VSe<sub>2</sub>H, ultrathin sheet, two layers, turned 180°, Se over Se
functional: TASK
calculated bandgap: 1.7 eV